Computed values

surface Si3H8 splitting into SiH3SiH2 and SiH3, all adsorbed, on Co/Si-terminated CoSi(100) precovered with 1.9 C5H5 (Cp) per nm², cell cross-section 1.56 nm^2 by optB88-vdW//rev-vdW-DF2 (remark: the same calculation in rev-vdW-DF2 missed its lab check on clean surfaces' barriers) → Ea,rev (from separately adsorbed products) 1.02 eV, ETS relative to the gas-phase reactant -2.46 eV
HCOOH* → CHOH* + O* on Ru(0001) with 1.3 nm⁻² of preadsorbed 1,3-cyclohexadiene, 1.59 nm² cell, chd: 1,3-cyclohexadiene by rev-vdW-DF2 (remark: this method missed its lab check on clean surfaces' barriers; an adsorbed state may be short-lived; the search may have missed a lower arrangement of the layer) → Ea,rev (from separately adsorbed products) 1.30 eV
reaction (Cp)* → cyclo[CCHCHCHCH]* + H* on Ni-terminated δ-Ni2Si(100) (axes b < a < c) precovered with 15.3 Si per nm², cell cross-section 1.05 nm^2 by rev-vdW-DF2 (remark: this method missed its lab check on clean surfaces' barriers; the barrier may be too high, as the path starts above the reactants' lowest state) → Ea,rev (from separately adsorbed products) 1.46 eV, ETS(covered) − ETS(clean), both relative to the gas phase 1.19 eV
splitting of adsorbed CHC into adsorbed C2 and one hydrogen adatom on Si-terminated NbSi2(10-12) with silicon predeposited at an areal density of 11.7 atoms/nm², cell cross-section 1.53 nm^2 by RPBE//rev-vdW-DF2 (remark: the surface itself rearranges; the layer rearranges into a lower form than its reference; the layer has a lower arrangement that the search missed; the barrier may be too high, as the path starts above the reactants' lowest state; a lower path, on which other bonds change too, may exist) → Ea,rev (from separately adsorbed products) 1.56 eV